DFT results

Calculations on cubic tungsten triselenide [Pm-3m] with DFT-LDA (remark: doubtful: it includes the strain energy of another functional's geometry) yield a relative energy E_rel (reference: P4/ncc structure) of 295.6 meV atom⁻¹.